RPBE predicts that Cl at a vacancy of Al near Al on Sc's site in ScAl in No. 221 (remark: not checked against measurements; may depend on the cell's size) has a formation energy relative to that of Cl on Sc's site of -0.09 eV.